DFT results

compound	symmetry	system	method	CBM depth below vacuum [eV]
high-temperature hexagonal BaAl2O4	-	(0001) face, BaO-terminated, with Al beneath, from the bulk band edges	hybrid DFT (HSE06)	0.50
Ba6SnNb4O18	#166	(10-17) face, terminated by a half layer of O, with NbO2, 2 O and Nb beneath, from the bulk band edges	hybrid DFT (HSE06)	1.59